According to r²SCAN+U+rVV10, LiMnIn2Br5 in Cmc21 has a hole mass parallel to the c-axis of 0.58 mₑ, an effective mass of holes in the a direction of 0.73 mₑ and a b-axis hole effective mass of 12 mₑ.

At the r²SCAN+U level, FeSn(BO3)2 in P-1 shows an effective mass of holes at 9° to the a-axis of 24 mₑ and a m*_h (9° off [111]) of 31 mₑ.

According to r²SCAN+rVV10, C6H2N10O10 in #14 has an effective hole mass along a direction tilted 6° from the normal to the b–c plane of 14 mₑ.

At the r²SCAN+U level, CaMoO3 in P-1 shows a valence-band hole effective mass at an angle of 17° to the reciprocal axis c* of 3.0 mₑ, a m*_h (17° off [110]) of 3.6 mₑ and a m*_h (2° off [1−10]) of 45 mₑ.

At the r²SCAN+rVV10 level, PrBr2Cl in #11 shows a b-axis hole effective mass of 1.7 mₑ, a m*_h (7° off [101]) of 1.9 mₑ and a m*_h (9° off [10−1]) of 5.2 mₑ.

At the r²SCAN level, V2ZnNa2O7 in #113 shows a m_h* (ab plane) of 6.5 mₑ and a hole mass parallel to the c-axis of 3.2 mₑ.

According to r²SCAN+rVV10, Hg2P2Se6 in #15 has an effective hole mass along a direction tilted 2° from the normal to the b–c plane of 0.88 mₑ, a b-axis hole effective mass of 1.4 mₑ and a hole mass 2° off the c-axis of 1.8 mₑ.

At the r²SCAN+rVV10 level, RbLaIn2Cl6 in R3 shows a m_h* (ab plane) of 3.8 mₑ and a hole mass parallel to the c-axis of 5.4 mₑ.

At the r²SCAN+rVV10 level, Am2Cs5S4ICl8 in #71 shows an effective mass of holes in the a direction of 9.6 mₑ.

According to r²SCAN+rVV10, RuCaKCl6 in #163 has a m_h* (ab plane) of 13 mₑ and a hole mass parallel to the c-axis of 35 mₑ.

At the r²SCAN+rVV10 level, HgCdSe2 in Pmn21 shows an effective mass of holes in the a direction of 0.54 mₑ, a b-axis hole effective mass of 0.94 mₑ and a hole mass parallel to the c-axis of 1.2 mₑ.

According to r²SCAN+rVV10, SmKS2 in #166 has a m_h* (ab plane) of 0.64 mₑ and a hole mass parallel to the c-axis of 3.4 mₑ.

According to r²SCAN+rVV10, Li2CsTeI in #107 has a m_h* (ab plane) of 1.1 mₑ and a hole mass parallel to the c-axis of 27 mₑ.

At the r²SCAN+rVV10 level, lithium triflate in #14 shows a hole mass parallel to the c-axis of 6.9 mₑ and a b-axis hole effective mass of 40 mₑ.

At the r²SCAN+rVV10 level, Tl5NaCl6 in #12 shows a m*_h (2° off [10−1]) of 0.57 mₑ, a [101] hole mass of 1.1 mₑ and a b-axis hole effective mass of 2.5 mₑ.

At the r²SCAN level, Ti3Ba4O10 in #42 shows a hole mass parallel to the c-axis of 3.3 mₑ, an effective mass of holes in the a direction of 3.4 mₑ and a b-axis hole effective mass of 25 mₑ.